DFT results

When adsorbed OH on Rh(111) (cyclopentadienyl precoverage 1.9 nm⁻²) (slab area 1.57 × 10⁻¹⁴ cm² per cell) is calculated with rev-vdW-DF2 (remark: this method missed its lab check on clean surfaces), the formation energy (against H2O(g) and H2(g)) is -0.01 eV.
We ran HSE06 on W on Si's site near the interface of SiO2 on Si(001) (model 3) (1.4 Å into the amorphous SiO2 from interface 2, at a site bonded to 4 O, Fermi level at the VBM of Si, against bcc W and Si) (remark: one site in one model; a hybrid's energy for a metal is a doubtful reference; not checked against measurements) and found that its formation energy (charge +1) is 4.76 eV and its formation energy (charge 0) is 5.01 eV.